crystal & case & functional & remark & NQCC C_Q for ¹⁷O [MHz] & EFG asymmetry parameter η \\
\hline
low-density amorphous InGaZnO4 (4.75 g/cm³) & O atom (bonded to 1 In, 1 Ga and 1 Zn; 3.36 Å from the defect) at an O vacancy holding one H (charge -1; as H on metal; the missing O was bonded to 2 In, 1 Ga and 1 Zn; nearest metals Ga at 1.7 Å, Zn at 2.6 Å, In at 2.6 Å, In at 3.0 Å and Zn at 3.4 Å) & r2SCAN & such values missed their lab check; a learned potential made the glass; it may ionize in a larger cell; metals trap two of the electrons, and in HSE06 such forms are almost never as stable as charge +1; includes a lasting rearrangement of the glass & 5.60 & 0.16 \\